α-cristobalite SiO2(101) surface with 4.9 single silanol groups per nm², C atom (bonded to 3 H and C; one of 4 alike) of intact adsorbed Ti(OEt)4, coverage 0.61 per nm² by r²SCAN ΔSCF on r²SCAN+rVV10 geometries (remark: its lab check passed, but had no case like this) → core-level C 1s binding energy (from the vacuum level of the adsorbate-free surface, calibrated to one measured line) 290.02 eV